At the PBEsol on HSE06 geometries level, a complex of a Ga dopant on a Zr site and a Ge dopant on a Zr site in monoclinic ZrO2 in P21/c (charge 0, spin 1/2, about C1 symmetry, nucleus: Zr with 7 O at 2.09 to 2.25 Å, 3.36 Å from the atom with the most spin) (remark: a lower, rearranged state exists; the isotropic part is numerically unsure by about 3 MHz; the isotropic part lacks core polarization) shows a ⁹¹Zr Fermi contact term A_iso of 5.13 MHz.